Simulation summary

When CoAgSrAs2(100) surface (P4/nmm, #129) (film thickness 8.7 Å) is calculated with vdW-DF-C09 (remark: doubtful: it includes the strain energy of another functional's geometry), the surface energy is 1.24 J/m2.
When CoLiF4(010) surface (P21/c, #14) (film thickness 4.8 Å) is calculated with r2SCAN+rVV10 (remark: not the ground state; doubtful: it includes the strain energy of another functional's geometry), the surface energy is 0.65 J/m2.